Relaxed structures from a DFT study of Ga on As's site near the interface of pseudomorphic In0.5Ga0.5As on InP(001)

They can include metastable forms and reference structures, such as a clean host or a free molecule. Learned potentials proposed many of the starting structures, and made any amorphous part.

A periodic cell (As111Ga49In144P80), relaxed in HSE06:
384
Lattice="11.8138 11.8138 0 -11.8138 11.8138 0 0 0 35.5036" pbc="T T T"
As -1.535 1.582 0.748
As 1.539 4.356 0.747
As -7.448 7.491 0.748
As -1.533 7.494 0.748
As 4.371 7.493 0.747
As -4.374 10.274 0.746
As 1.532 10.262 0.749
As 7.44 10.261 0.748
As -7.441 13.402 0.744
As 4.367 13.398 0.748
As -4.375 16.172 0.747
As 7.441 16.166 0.747
As -1.54 19.305 0.748
As 1.533 22.075 0.746
As -1.542 13.405 0.75
As 1.526 16.171 0.75
In 0.003 0.017 2.184
Ga -2.951 2.971 2.231
Ga 2.961 2.976 2.231
In -5.909 5.924 2.178
In 0.009 5.93 2.18
In 5.91 5.932 2.183
Ga -8.865 8.879 2.233
Ga -2.955 8.886 2.223
Ga 2.955 8.88 2.232
Ga 8.86 8.88 2.234
In -0.004 11.835 2.178
In 5.907 11.833 2.182
In -5.9 11.85 2.186
Ga -2.957 14.796 2.238
Ga 2.947 14.786 2.229
In -0.008 17.741 2.188
As -1.591 4.476 3.667
As 4.314 4.483 3.679
As -4.31 7.386 3.661
As 1.603 7.384 3.682
As -7.493 10.38 3.662
As -1.607 10.39 3.671
As 4.307 10.384 3.676
As 10.216 10.381 3.677
As -10.207 13.289 3.669
As -4.32 13.317 3.693
As 1.588 13.291 3.674
As 7.504 13.287 3.674
As -1.611 16.3 3.689
As 4.302 16.288 3.67
As -4.313 19.202 3.682
As 1.585 19.199 3.681
In 0.013 2.981 5.111
Ga -2.951 5.937 5.143
In -5.906 8.879 5.115
In -0.008 8.887 5.11
In 5.91 8.895 5.129
Ga -8.837 11.839 5.146
In -0.011 14.791 5.121
In 5.901 14.789 5.114
In -0.01 20.699 5.139
Ga 2.966 5.934 5.174
Ga -2.966 11.844 5.161
Ga 2.946 11.839 5.16
Ga 8.866 11.841 5.165
In -5.898 14.836 5.159
Ga 2.946 17.743 5.159
Ga -2.96 17.761 5.187
As 1.595 4.447 6.612
As -4.32 4.458 6.582
As -1.584 7.413 6.601
As 4.331 7.431 6.631
As -10.196 10.348 6.588
As -4.325 10.348 6.608
As 1.564 10.362 6.604
As 7.494 10.361 6.62
As -7.476 13.325 6.608
As -1.613 13.339 6.61
As 4.314 13.323 6.607
As 10.248 13.325 6.599
As 1.57 16.265 6.608
As -1.606 19.246 6.647
As 4.325 19.22 6.603
As -4.343 16.333 6.68
Ga -2.944 3 8.041
In -11.755 11.853 8.043
Ga 2.983 2.99 8.076
In -5.908 5.918 8.068
In 0.002 5.932 8.072
Ga -8.852 8.874 8.076
Ga -2.96 8.871 8.074
Ga 2.927 8.886 8.07
Ga 8.868 8.934 8.13
In -5.903 11.833 8.081
In -0.038 11.837 8.065
In 5.915 11.857 8.078
Ga -2.97 14.813 8.095
Ga 2.937 14.791 8.07
In -0.007 17.749 8.088
In 5.927 6.051 8.197
As -1.578 4.446 9.535
As -4.316 7.387 9.541
As -7.489 10.348 9.546
As -1.605 10.347 9.546
As 4.254 10.413 9.52
As 10.297 10.395 9.517
As -10.182 13.32 9.538
As 1.526 13.34 9.521
As 7.53 13.344 9.5
As 4.314 16.252 9.537
As 1.599 19.214 9.549
As 4.335 4.473 9.563
As 1.587 7.405 9.551
As -4.319 13.313 9.554
As -1.628 16.306 9.561
As 7.476 7.603 9.745
In 0.046 2.991 10.996
Ga -2.955 5.903 11.004
Ga 2.943 5.921 11.019
In -5.904 8.862 11.013
In -0.019 8.866 11.019
Ga -8.848 11.823 11.017
Ga -2.963 11.825 11.017
Ga 2.869 11.86 10.979
Ga 8.908 11.885 10.954
In -5.903 14.79 11.031
In -0.043 14.809 11.02
In 5.916 14.767 10.987
Ga 2.958 17.726 11.009
In 0.005 20.689 11.021
Ga -2.955 17.787 11.069
In 5.7 9.075 11.22
As 4.274 13.298 12.425
As 10.302 13.309 12.445
As -4.319 4.421 12.472
As 1.599 4.453 12.497
As -1.596 7.368 12.483
As 4.271 7.36 12.547
As -10.209 10.345 12.486
As -4.324 10.346 12.486
As 1.566 10.346 12.485
Ga 7.833 10.343 12.476
As -7.482 13.29 12.489
As -1.595 13.292 12.489
As 1.6 16.239 12.475
As -4.319 16.27 12.5
As -1.51 19.161 12.525
As 4.332 19.184 12.482
In 5.704 11.589 13.767
Ga -8.847 8.852 13.935
Ga -2.963 8.851 13.933
Ga 8.857 14.701 13.881
Ga -8.856 14.763 13.941
Ga -2.955 14.773 13.946
Ga 2.944 14.754 13.93
In -0.046 5.865 13.974
Ga 2.866 8.815 13.971
In -5.904 11.814 13.98
In -0.019 11.809 13.974
In -5.897 17.723 14.007
In 0.047 17.685 13.998
In 5.911 17.7 13.962
Ga -2.902 20.607 13.989
In 0.004 23.614 13.972
As 7.479 13.09 15.22
As -1.636 4.344 15.411
As 4.309 4.4 15.434
As -4.313 7.386 15.418
As 1.529 7.358 15.448
As -7.494 10.306 15.425
As -1.61 10.305 15.424
As -10.21 13.299 15.422
As -4.31 13.313 15.43
As 1.593 13.293 15.419
As -1.582 16.206 15.435
As 4.33 16.179 15.406
As 1.64 19.192 15.434
As 4.247 10.237 15.451
As -4.275 19.173 15.466
As -1.521 22.068 15.453
Ga 8.869 11.74 16.815
In 5.927 14.62 16.793
In -0.008 2.925 16.908
Ga -2.973 5.86 16.852
Ga 2.937 5.884 16.874
In -5.902 8.844 16.914
In -0.041 8.837 16.931
In 5.916 8.818 16.916
Ga -8.851 11.803 16.869
Ga -2.959 11.806 16.871
Ga 2.926 11.787 16.874
In 0.005 14.744 16.923
In -5.907 14.76 16.927
Ga -2.942 17.679 16.902
Ga 2.986 17.685 16.87
In 0.061 20.638 16.953
As -4.396 4.421 18.278
As 7.445 10.398 18.339
As 4.379 13.158 18.328
As 10.256 13.16 18.315
As 1.548 16.313 18.348
As 1.52 4.494 18.351
As -1.567 7.251 18.351
As 4.362 7.268 18.352
As -10.242 10.414 18.373
As -4.372 10.414 18.352
As 1.513 10.397 18.356
As -7.438 13.187 18.357
As -1.534 13.18 18.358
As -4.367 16.305 18.378
As -1.514 19.081 18.361
As 4.389 19.082 18.351
In -8.836 8.835 19.922
In -2.965 8.834 19.909
In 2.948 8.838 19.908
In 5.912 11.783 19.944
In -8.868 14.748 19.91
In -2.949 14.741 19.926
In 2.968 14.739 19.893
In 8.856 14.733 19.885
In 5.917 17.654 19.916
In -2.948 20.649 19.903
In -0.01 23.605 19.935
In -0.011 5.886 19.952
In -5.905 11.798 19.958
In -0.007 11.791 19.963
In -5.912 17.702 19.959
In 0.015 17.696 19.962
P 1.458 1.476 21.398
P -1.483 4.38 21.393
P -4.445 7.358 21.386
P 1.462 7.384 21.404
P 7.378 7.388 21.404
P -7.366 10.299 21.416
P -1.48 10.29 21.408
P 4.435 10.296 21.401
P -4.436 13.29 21.417
P 1.478 13.291 21.398
P 7.376 13.288 21.397
P -7.385 16.205 21.409
P -1.462 16.203 21.412
P 4.441 16.194 21.399
P 1.482 19.199 21.41
P -1.471 22.111 21.401
In -0.006 2.936 22.893
In -2.955 5.883 22.856
In 2.948 5.892 22.863
In -5.899 8.827 22.893
In -0.003 8.842 22.901
In 5.908 8.845 22.898
In -8.864 11.798 22.858
In -2.954 11.792 22.869
In 2.956 11.797 22.86
In 8.861 11.796 22.858
In 0.01 14.747 22.899
In 5.911 14.744 22.896
In -5.909 14.753 22.901
In -2.95 17.706 22.861
In 2.964 17.699 22.86
In 0.004 20.66 22.895
P 1.474 4.422 24.35
P -1.487 7.358 24.351
P 4.422 7.364 24.352
P -10.333 10.332 24.353
P -4.427 10.319 24.353
P 1.48 10.33 24.351
P 7.388 10.332 24.352
P -7.394 13.27 24.352
P -1.479 13.268 24.352
P 4.425 13.269 24.353
P 10.328 13.27 24.352
P -4.426 16.24 24.352
P 1.487 16.236 24.354
P 7.387 16.234 24.353
P -1.48 19.179 24.351
P 4.427 19.172 24.355
In -0.002 5.895 25.827
In -2.952 8.845 25.829
In 2.953 8.851 25.826
In -5.908 11.799 25.821
In 0.002 11.802 25.828
In 5.909 11.804 25.828
In -8.863 14.757 25.824
In -2.951 14.757 25.823
In 2.958 14.756 25.828
In 8.861 14.756 25.828
In -5.907 17.712 25.825
In 0.004 17.711 25.823
In 5.91 17.707 25.829
In -2.951 20.665 25.824
In 2.956 20.663 25.824
In 0 23.618 25.826
P 1.472 1.471 27.3
P -1.479 4.423 27.302
P -4.433 7.375 27.303
P 1.472 7.377 27.298
P -7.384 10.329 27.299
P -1.476 10.329 27.299
P 4.43 10.331 27.299
P -4.434 13.281 27.293
P 1.476 13.284 27.3
P 7.38 13.284 27.302
P -7.386 16.238 27.296
P -1.475 16.238 27.296
P 4.432 16.236 27.303
P -4.433 19.192 27.297
P 1.475 19.191 27.299
P -1.477 22.145 27.299
In 0 2.95 28.774
In -2.953 5.903 28.777
In 2.953 5.904 28.771
In -5.906 8.857 28.773
In 0.001 8.857 28.774
In 5.908 8.858 28.771
In -8.86 11.811 28.772
In -2.954 11.81 28.77
In 2.955 11.811 28.774
In 8.862 11.811 28.774
In -5.906 14.763 28.767
In 0.001 14.765 28.77
In 5.909 14.765 28.777
In -2.952 17.718 28.769
In 2.955 17.718 28.774
In 0.001 20.672 28.771
P -1.484 1.485 30.248
P 1.48 4.424 30.246
P -7.39 7.392 30.248
P -1.484 7.392 30.249
P 4.423 7.392 30.244
P -4.427 10.331 30.246
P 1.481 10.331 30.246
P 7.387 10.331 30.246
P -7.39 13.299 30.244
P -1.484 13.299 30.243
P 4.423 13.298 30.248
P -4.427 16.238 30.24
P 1.48 16.238 30.246
P -1.484 19.205 30.244
P 1.48 22.145 30.246
P 7.387 16.238 30.252
In 0.001 0.004 31.702
In -2.952 2.958 31.742
In 2.955 2.958 31.736
In -5.907 5.913 31.706
In 0.001 5.911 31.702
In 5.909 5.912 31.696
In -8.86 8.865 31.738
In -2.954 8.866 31.74
In 2.955 8.865 31.737
In 8.861 8.865 31.736
In -5.906 11.819 31.7
In 0.001 11.82 31.699
In 5.908 11.818 31.702
In -2.953 14.773 31.733
In 2.953 14.772 31.739
In 0 17.726 31.699
P -1.471 4.46 33.198
P 4.436 4.461 33.191
P -4.439 7.374 33.201
P 1.471 7.371 33.194
P -7.38 10.368 33.194
P -1.472 10.369 33.194
P 4.434 10.367 33.195
P 10.341 10.366 33.194
P -10.344 13.278 33.195
P -4.437 13.28 33.191
P 1.467 13.278 33.196
P 7.376 13.276 33.197
P -1.474 16.274 33.192
P 4.433 16.273 33.197
P -4.438 19.184 33.192
P 1.468 19.184 33.194
In 0.003 2.965 34.65
In 0.002 8.874 34.645
In 5.908 8.872 34.646
In -5.904 14.782 34.644
In -0.003 14.781 34.647
In 5.906 14.778 34.648
In -0.001 20.685 34.647
In -2.951 5.92 34.696
In 2.958 5.92 34.691
In -5.909 8.877 34.652
In -8.859 11.827 34.694
In -2.951 11.832 34.69
In 2.953 11.825 34.693
In 8.862 11.824 34.694
In -2.953 17.734 34.691
In 2.95 17.732 34.695

A periodic cell (As111Ga49In144P80, charge -1, net moment 1 μB), relaxed in HSE06:
384
Lattice="11.8138 11.8138 0 -11.8138 11.8138 0 0 0 35.5036" pbc="T T T"
As -1.536 1.574 0.748
As 1.536 4.346 0.744
As -7.446 7.481 0.743
As -1.535 7.483 0.743
As 4.37 7.482 0.747
As -4.374 10.258 0.737
As 1.533 10.252 0.747
As 7.439 10.252 0.748
As -7.443 13.391 0.742
As -1.539 13.391 0.744
As 4.369 13.388 0.747
As -4.375 16.161 0.746
As 1.529 16.16 0.745
As 7.44 16.158 0.746
As -1.539 19.296 0.747
As 1.532 22.066 0.745
In -0.001 0.007 2.186
Ga -2.954 2.961 2.233
Ga 2.956 2.963 2.23
In -5.91 5.914 2.18
In 0.003 5.917 2.18
In 5.908 5.919 2.186
Ga -8.863 8.867 2.23
Ga -2.958 8.874 2.22
Ga 2.953 8.869 2.234
Ga 8.859 8.869 2.236
In -5.903 11.828 2.178
In -0.002 11.824 2.18
In 5.906 11.822 2.186
Ga -2.955 14.778 2.232
Ga 2.949 14.776 2.229
In -0.004 17.729 2.184
As -1.594 4.464 3.668
As 4.309 4.465 3.674
As -4.311 7.377 3.66
As 1.598 7.369 3.675
As -7.496 10.368 3.661
As -1.606 10.373 3.665
As 4.308 10.369 3.676
As 10.215 10.369 3.677
As -10.212 13.277 3.669
As -4.315 13.286 3.676
As 1.592 13.279 3.671
As 7.504 13.276 3.676
As -1.603 16.279 3.676
As 4.305 16.276 3.67
As -4.313 19.187 3.679
As 1.592 19.186 3.674
In 0.005 2.965 5.119
Ga -2.954 5.927 5.147
In -5.907 8.869 5.119
In -0.009 8.873 5.111
In 5.909 8.878 5.134
In -5.904 14.794 5.135
In -0.005 14.778 5.122
In 5.902 14.776 5.121
In -0.005 20.684 5.132
Ga 2.959 5.919 5.17
Ga -8.845 11.824 5.15
Ga -2.961 11.826 5.16
Ga 2.95 11.827 5.162
Ga 8.861 11.825 5.172
Ga -2.954 17.736 5.173
Ga 2.95 17.73 5.16
As -4.322 4.449 6.585
As 1.588 4.433 6.611
As -1.585 7.401 6.603
As 4.324 7.406 6.62
As -10.206 10.338 6.591
As -4.325 10.338 6.609
As 1.568 10.344 6.596
As 7.493 10.343 6.622
As -7.485 13.309 6.607
As -1.598 13.313 6.606
As 4.321 13.305 6.61
As 10.239 13.312 6.605
As 1.579 16.25 6.608
As -4.332 16.272 6.632
As -1.594 19.22 6.623
As 4.324 19.211 6.606
Ga -2.957 2.982 8.055
Ga 2.966 2.968 8.083
In -5.908 5.91 8.076
In 0.001 5.919 8.08
In 5.925 5.968 8.13
Ga -8.858 8.865 8.078
Ga -2.956 8.865 8.079
Ga 2.937 8.878 8.07
Ga 8.868 8.888 8.114
In -11.784 11.822 8.059
In -5.907 11.823 8.084
In -0.015 11.825 8.073
In 5.914 11.835 8.098
Ga -2.959 14.787 8.084
Ga 2.949 14.778 8.075
In -0.002 17.735 8.085
As -1.584 4.436 9.54
As -4.315 7.385 9.546
As 1.592 7.393 9.547
As -7.497 10.342 9.548
As -1.595 10.341 9.547
As 4.279 10.361 9.528
As 10.259 10.374 9.522
As -10.208 13.304 9.541
As 1.563 13.313 9.534
As 7.529 13.326 9.516
As 4.319 16.245 9.545
As 1.593 19.21 9.55
As 4.324 4.45 9.552
As 7.476 7.475 9.628
As -4.318 13.303 9.551
As -1.608 16.269 9.55
In 0.021 2.971 11.017
Ga -2.954 5.899 11.014
Ga 2.95 5.913 11.026
In -5.907 8.861 11.016
In -0.003 8.864 11.021
Ga -8.863 11.817 11.02
Ga -2.955 11.821 11.017
Ga 2.925 11.837 10.996
Ga 8.85 11.823 11.012
In -5.905 14.783 11.027
In -0.016 14.79 11.016
In 5.915 14.751 11.003
Ga 2.955 17.724 11.008
Ga -2.951 17.761 11.034
In -0.018 20.68 11.017
In 5.827 8.986 11.135
As -4.32 4.425 12.481
As 1.593 4.444 12.492
As -1.587 7.371 12.484
As 4.295 7.367 12.505
As -10.232 10.346 12.486
As -4.322 10.346 12.486
As 1.582 10.346 12.485
Ga 7.641 10.348 12.484
As -7.489 13.287 12.487
As -1.587 13.289 12.487
As 4.296 13.292 12.466
As 10.263 13.304 12.458
As 1.594 16.248 12.48
As -4.32 16.267 12.491
As -1.548 19.167 12.512
As 4.325 19.187 12.485
Ga 2.955 2.953 13.942
Ga -2.955 8.855 13.934
Ga 8.854 8.853 13.931
In 5.828 11.687 13.858
Ga 8.863 14.729 13.917
Ga -2.954 14.777 13.937
Ga 2.951 14.763 13.924
Ga 2.951 20.673 13.931
In -0.017 5.886 13.978
In 5.916 5.926 13.991
Ga 2.924 8.84 13.954
In -5.907 11.816 13.977
In -0.002 11.813 13.973
In 11.795 11.809 13.976
In 0.022 17.705 13.978
In 5.909 17.707 13.967
As 7.482 13.223 15.342
As -1.615 4.383 15.421
As 4.314 4.408 15.426
As -4.311 7.397 15.42
As 1.568 7.386 15.436
As -7.502 10.311 15.423
As -1.6 10.312 15.423
As 4.272 10.289 15.444
As 10.254 10.276 15.447
As -10.216 13.304 15.421
As -4.309 13.315 15.425
As 1.599 13.306 15.423
As -1.589 16.215 15.431
As 4.319 16.202 15.418
As 1.613 19.209 15.431
As -4.275 19.191 15.451
Ga 8.869 11.787 16.832
In -0.002 2.941 16.91
Ga -2.96 5.888 16.862
Ga 2.949 5.898 16.87
In 5.916 8.841 16.897
In -5.906 8.854 16.911
In -0.015 8.851 16.923
Ga -8.857 11.812 16.867
Ga -2.955 11.812 16.866
Ga 2.938 11.798 16.875
In 5.927 14.707 16.864
In -5.907 14.767 16.919
In 0.003 14.757 16.915
Ga -2.955 17.696 16.889
Ga 2.969 17.707 16.863
In 0.032 20.669 16.938
As -4.382 4.487 18.328
As 4.372 7.285 18.349
As 7.445 10.417 18.338
As 4.375 13.185 18.34
As 10.27 13.185 18.338
As 1.541 16.327 18.349
As 1.53 4.51 18.352
As -1.548 7.278 18.354
As -10.252 10.423 18.371
As -4.372 10.422 18.351
As 1.519 10.416 18.363
As -7.438 13.195 18.354
As -1.533 13.191 18.356
As -4.369 16.313 18.374
As -1.522 19.094 18.356
As 4.38 19.096 18.353
In -8.844 8.85 19.918
In 2.953 8.849 19.904
In -2.959 8.851 19.908
In 5.911 11.799 19.94
In -2.951 14.75 19.921
In -8.863 14.76 19.907
In 2.961 14.755 19.897
In 8.861 14.755 19.896
In 5.912 17.697 19.94
In -2.952 20.665 19.895
In -0.003 23.621 19.943
In -0.003 5.898 19.951
In -5.906 11.807 19.954
In -0.007 11.803 19.963
In -5.911 17.713 19.953
In 0.006 17.711 19.956
P 1.466 1.49 21.405
P -1.475 4.399 21.404
P -4.44 7.388 21.403
P 1.467 7.396 21.407
P 7.378 7.398 21.404
P -7.369 10.31 21.417
P -1.479 10.305 21.414
P 4.436 10.309 21.403
P -4.437 13.298 21.418
P 1.473 13.305 21.405
P 7.377 13.302 21.4
P -7.381 16.215 21.41
P -1.466 16.213 21.412
P 4.437 16.212 21.405
P 1.477 19.21 21.411
P -1.471 22.122 21.402
In -0.002 2.947 22.896
In -2.954 5.898 22.86
In 2.95 5.9 22.862
In -5.902 8.848 22.901
In -0.001 8.852 22.899
In 5.907 8.854 22.894
In -8.862 11.808 22.86
In -2.956 11.803 22.871
In 2.955 11.806 22.858
In 8.86 11.807 22.855
In -5.909 14.761 22.9
In 0.005 14.759 22.9
In 5.909 14.757 22.894
In -2.953 17.715 22.858
In 2.958 17.711 22.862
In 0 20.669 22.894
P -4.427 4.43 24.354
P 1.478 4.432 24.355
P -1.485 7.369 24.356
P 4.423 7.372 24.353
P -10.334 10.339 24.354
P -4.426 10.334 24.363
P 1.481 10.339 24.353
P 7.388 10.34 24.352
P -7.392 13.278 24.356
P -1.481 13.277 24.357
P 4.425 13.278 24.353
P 10.329 13.278 24.353
P -4.426 16.247 24.354
P 1.484 16.245 24.357
P -1.482 19.186 24.352
P 4.425 19.183 24.358
In 2.951 2.95 25.826
In -0.002 5.902 25.828
In 5.906 5.904 25.824
In -2.952 8.853 25.831
In 2.953 8.857 25.824
In -5.91 11.809 25.827
In 0.001 11.809 25.827
In 5.907 11.809 25.824
In 11.812 11.81 25.825
In -2.954 14.764 25.825
In 2.955 14.762 25.826
In 8.859 14.762 25.825
In 0 17.718 25.824
In 5.908 17.714 25.828
In -2.954 20.671 25.823
In 2.952 20.67 25.825
P 1.472 1.474 27.3
P -1.479 4.427 27.301
P 4.429 4.429 27.299
P -4.433 7.379 27.304
P 1.473 7.381 27.3
P 7.38 7.382 27.298
P -7.386 10.334 27.302
P -1.476 10.334 27.302
P 4.43 10.335 27.299
P 10.336 10.335 27.299
P -4.433 13.288 27.299
P 1.475 13.288 27.301
P 7.38 13.288 27.3
P -1.477 16.242 27.299
P 4.43 16.241 27.302
P 1.473 19.195 27.3
In -0.002 2.952 28.773
In -2.955 5.904 28.776
In 2.952 5.906 28.772
In -5.909 8.859 28.773
In 0 8.858 28.774
In 5.906 8.86 28.771
In -8.863 11.813 28.773
In -2.955 11.813 28.772
In 2.954 11.812 28.773
In 8.859 11.813 28.773
In -5.909 14.767 28.77
In -0.001 14.767 28.771
In 5.906 14.765 28.774
In -2.955 17.721 28.77
In 2.952 17.719 28.773
In -0.002 20.673 28.771
P -1.485 1.484 30.247
P 1.479 4.424 30.246
P -7.392 7.391 30.247
P -1.484 7.391 30.247
P 4.423 7.392 30.245
P -4.428 10.331 30.246
P 1.481 10.331 30.246
P 7.386 10.331 30.246
P -7.392 13.299 30.245
P -1.484 13.299 30.244
P 4.423 13.298 30.247
P -4.428 16.239 30.243
P 1.479 16.237 30.246
P 7.386 16.236 30.248
P -1.485 19.206 30.245
P 1.478 22.144 30.246
In -0.003 0.002 31.702
In -2.955 2.954 31.74
In 2.952 2.956 31.738
In -5.909 5.909 31.702
In -0.001 5.908 31.702
In 5.906 5.91 31.699
In -8.864 8.862 31.737
In -2.955 8.862 31.738
In 2.953 8.863 31.738
In 8.858 8.863 31.738
In -5.909 11.816 31.699
In 0 11.817 31.699
In 5.906 11.815 31.702
In -2.955 14.771 31.735
In 2.952 14.769 31.738
In -0.002 17.723 31.7
P -1.473 4.454 33.195
P 4.434 4.456 33.191
P -4.439 7.366 33.194
P 1.47 7.366 33.193
P -7.382 10.363 33.192
P -1.472 10.363 33.191
P 4.434 10.362 33.195
P 10.34 10.361 33.194
P -10.346 13.273 33.193
P -4.439 13.275 33.19
P 1.468 13.273 33.194
P 7.375 13.272 33.196
P -1.474 16.27 33.192
P 4.433 16.268 33.194
P -4.439 19.18 33.194
P 1.467 19.18 33.193
In -0.001 2.958 34.649
In -5.911 8.867 34.645
In 0 8.867 34.645
In 5.906 8.866 34.649
In -5.907 14.774 34.645
In -0.003 14.773 34.646
In 5.905 14.771 34.648
In -0.003 20.679 34.648
In -2.955 5.912 34.694
In 2.954 5.913 34.693
In -8.862 11.819 34.694
In -2.953 11.823 34.688
In 2.952 11.819 34.695
In 8.859 11.818 34.697
In -2.955 17.727 34.694
In 2.95 17.725 34.693
